First-principles data

Crystal, Space group, System, Method, Remark, Result
Be4CuSi, "F-43m, no. 216", -, PBEsol, -, net magnetic moment μ 0.00 μB/atom
AlZn2CuSe4, "I-42m, no. 121", -, r2SCAN, -, dn_avg/dP -3.46 10⁻³ per GPa; maximum stress-optic constant C 25.54 per TPa; maximum M_2 (longitudinal acoustic mode) 9.44 10⁻¹⁵ s³/kg; Brillouin figure (n⁷p²/ρv)_max 41.2 10⁻⁹ m² s/kg
Zr2CoNiGeSb, R3m, "(01-18) surface, no spin", r2SCAN, may be polar, surface energy γ 2.04 J m⁻²
Sn5Pt4Zr4ScLi, "R3m, no. 160", -, r2SCAN, -, net magnetic moment μ 0.00 μB/atom
Ba2Ge, "Fm-3m, no. 225", -, r2SCAN, -, modulus of rigidity 12 GPa; modulus of elasticity 30 GPa
Au3Mg, "Pm-3m, no. 221", "wavelength: 633, thickness: 10", r2SCAN, -, "plasma energy (minimum over polarisation directions) 8.36 eV; principal plasma energy ratio ħω_p,mid/ħω_p,max 1; R(633 nm) 74 %; localised surface plasmon Q factor (−ε_1/ε_2) for 633 nm light 1.45; L* colour parameter 84; colour coordinate a* 6"
Ge2Te3, "P-31m, no. 162", -, "the Boltzmann equation for a metal (on r2SCAN's electron-phonon coupling, with PBEsol's spin-orbit correction)", -, "electronic mean free path ℓ at T = 300 K from r²SCAN, with any spin–orbit coupling correction included 4.8 nm; phonon-limited electrical resistivity at 300 K (r2SCAN, including any spin-orbit correction) 114.88 uOhm cm; r2SCAN resistivity of a square wire of width 8 nm at 300 K, including any spin-orbit correction 143.1 uOhm cm; τ_Drude (300 K, r2SCAN, SOC-corrected where applicable) 7.8 fs; ρ_max/ρ_min over crystal directions 1.89; e-ph-limited resistivity at 300 K, minimised over current direction 96.81 uOhm cm"
Tc4WSi3, "I4/mcm, no. 140", (112) surface, r2SCAN, -, surface energy γ 2.33 J m⁻²